Within r2SCAN+rVV10, K3La2PuS6 (space group C2/m) is found to have a net magnetic moment of 0.42 μB/atom.